With r2SCAN, we obtain for Pd₅SnTe₂(001) surface in I4/mmm a r2SCAN-calculated oxygen adsorption energy ΔE_O of 2.54 eV, a ΔE_ads(CO) at the r²SCAN level of -0.04 eV and an atomic oxygen adsorption energy minus CO adsorption energy from the r²SCAN meta-GGA of 2.581 eV.
Calculations on ZrMoN(001) surface in P4/nmm with r2SCAN yield a r2SCAN-calculated oxygen adsorption energy ΔE_O of 0.383 eV.